Calculated properties

Crystal & Symmetry & System & Functional & CBM effective mass [m0] \\
\hline
Al$_{2}$Ca$_{2}$Te$_{5}$ & P$\bar{3}$m1, no. 164 & - & optB88-vdW & 0.16 \\
methane (CH$_{4}$) & I$\bar{4}$3m, no. 217 & 1 GPa & rVV10 & 0.64 \\